Calculated properties

| Compound | System | Method | Remark | C_Q(⁷¹Ga) [MHz] | EFG tensor asymmetry |
|---|---|---|---|---|---|
| amorphous InGaZnO4 (cooled at 270 K/ps) | Ga atom (bonded to 4 O at 1.79 to 1.97 Å), defect-free, quenched sample 7 | r2SCAN | such values missed their lab check; a learned potential made the glass; the sign means little, as η is near 1 | -29.4 | 0.90 |